{"formula": "Al3Ir", "sg": "P63/mmc", "case": "free-standing 0.85 nm diameter [2-1-10] nanowire, 16 atoms per unit cell, composition Al12Ir4, T = 300 K, transport along the wire axis", "xc": "PBEsol + non-self-consistent spin-orbit coupling on rescaled r²SCAN geometries", "remark": "not checked against measurements; partly reconstructed from the ideal cut", "ballistic conductance (Fermi level shifted by -0.2 eV) [G₀]": 1.11, "ballistic conductance (Fermi level shifted by -0.1 eV) [G₀]": 1.86, "ballistic conductance (Fermi level shifted by +0.1 eV) [G₀]": 2.93, "ballistic conductance (Fermi level shifted by +0.2 eV) [G₀]": 3.04}
{"formula": "Cu2Al3", "sg": "P-3m1", "case": "free-standing 0.43 nm diameter [0001] nanowire, 5 atoms per repeat, as Al3Cu2, 300 K, current along the wire", "xc": "DFT (r2SCAN)", "remark": "not checked against measurements", "ballistic conductance (Fermi level shifted by -0.2 eV) [G₀]": 1.00, "ballistic conductance (Fermi level shifted by -0.1 eV) [G₀]": 1.60, "ballistic conductance (Fermi level shifted by +0.1 eV) [G₀]": 1.99, "ballistic conductance (Fermi level shifted by +0.2 eV) [G₀]": 1.68}
{"formula": "W2N", "sg": "I41/amd", "case": "free-standing 0.93 nm diameter [100] nanowire, 24 atoms per repeat, as W16N8, 300 K, current along the wire", "xc": "PBEsol + non-self-consistent spin-orbit coupling on rescaled r²SCAN geometries", "remark": "not checked against measurements", "ballistic conductance (Fermi level shifted by -0.2 eV) [G₀]": 4.01, "ballistic conductance (Fermi level shifted by -0.1 eV) [G₀]": 3.85, "ballistic conductance (Fermi level shifted by +0.1 eV) [G₀]": 4.71, "ballistic conductance (Fermi level shifted by +0.2 eV) [G₀]": 3.32}
{"formula": "titanium (Ti)", "sg": "P63/mmc", "case": "free-standing 0.78 nm diameter [10-10] nanowire, 14 atoms per unit cell, T = 300 K, transport along the wire axis", "xc": "RPBE on rescaled r²SCAN geometries", "remark": "not checked against measurements; partly reconstructed from the ideal cut; a lower magnetic state may have been missed; functionals differ widely on its moments", "ballistic conductance [G₀]": 4.90, "ballistic conductance per cross-sectional area [×10¹⁵ S/m²]": 0.779, "ratio to the bulk's ballistic conductance per area": 1.30, "ratio to the bulk's conductivity (at the same constant relaxation time)": 0.856, "share of the ballistic conductance in the majority spin channel [%]": 47}
{"formula": "dimolybdenum nitride (Mo2N)", "sg": "I41/amd", "case": "free-standing 0.48 nm diameter [110] nanowire, 9 atoms per unit cell, composition Mo6N3, T = 300 K, transport along the wire axis", "xc": "RPBE on rescaled r²SCAN geometries", "remark": "not checked against measurements; partly reconstructed from the ideal cut; functionals differ widely on its moments", "ballistic conductance (Fermi level shifted by -0.2 eV) [G₀]": 1.62, "ballistic conductance (Fermi level shifted by -0.1 eV) [G₀]": 1.30, "ballistic conductance (Fermi level shifted by +0.1 eV) [G₀]": 0.754, "ballistic conductance (Fermi level shifted by +0.2 eV) [G₀]": 0.194}
{"formula": "osmium monosilicide (OsSi)", "sg": "Pm-3m", "case": "free-standing 0.47 nm diameter [100] nanowire, 4 atoms per unit cell, composition Os2Si2, T = 300 K, transport along the wire axis", "xc": "PBEsol on rescaled r²SCAN geometries", "remark": "not checked against measurements; run without spin, though it may be magnetic", "ballistic conductance (Fermi level shifted by -0.2 eV) [G₀]": 3.24, "ballistic conductance (Fermi level shifted by -0.1 eV) [G₀]": 2.59, "ballistic conductance (Fermi level shifted by +0.1 eV) [G₀]": 4.00, "ballistic conductance (Fermi level shifted by +0.2 eV) [G₀]": 4.56}
{"formula": "titanium nitride (TiN)", "sg": "Fm-3m", "case": "free-standing 1.84 nm diameter [110] nanowire, 84 atoms per unit cell, composition Ti42N42, T = 300 K, transport along the wire axis", "xc": "DFT (r2SCAN)", "remark": "not checked against measurements; magnetic here, unlike the bulk, perhaps spuriously; the k-mesh may miscount a channel", "ballistic conductance [G₀]": 12.6, "ballistic conductance per cross-sectional area [×10¹⁵ S/m²]": 0.366, "ratio to the bulk's ballistic conductance per area": 0.292, "ratio to the bulk's conductivity (at the same constant relaxation time)": 0.116, "share of the ballistic conductance in the majority spin channel [%]": 51}